Computed values

The (010) surface of orthorhombic Ca<sub>2</sub>GeS<sub>4</sub> (Fddd) (12.1 Å thick film) was studied in r2SCAN+rVV10+SOC (remark: doubtful: it includes the strain energy of another functional's geometry), where its γ<sub>surf</sub> equals 0.75 J m-2.

The (110) surface of β-RbSiH<sub>3</sub> (14.0 Å thick film) was studied in PBEsol, where its γ<sub>surf</sub> equals 0.16 J m-2.

Within r2SCAN+SOC, the (100) surface of LaRh2P2 (I4/mmm) (8.3 Å film) (remark: doubtful: it includes the strain energy of another functional's geometry) is found to have a γ<sub>surf</sub> of 1.42 J m-2.

Within MACE-MPA-0 (machine-learned potential), the (100) surface of tetragonal WRhPtNi (I-4m2) (7.6 Å thick film) is found to have a γ<sub>surf</sub> of 2.51 J m-2.

The (0001) surface of rhombohedral InSnBr<sub>3</sub> (R-3) (14.2 Å thick film) was studied in PBEsol, where its γ<sub>surf</sub> equals 0.07 J m-2.

Within vdW-DF2, the (11-20) surface of Mn2Co2SiGe (P-6m2) (6.0 Å film) (remark: doubtful: it includes the strain energy of another functional's geometry) is found to have a γ<sub>surf</sub> of 1.15 J m-2.

The (101) surface of BaScAs (P4/nmm) (4.0 Å film) was studied in optB88-vdW (remark: doubtful: it includes the strain energy of another functional's geometry), where its γ<sub>surf</sub> equals 0.72 J m-2.

Within r2SCAN, the (11-20) surface of trigonal TlPtAsO<sub>6</sub> (P312) (7.6 Å thick film) is found to have a γ<sub>surf</sub> of 1.47 J m-2.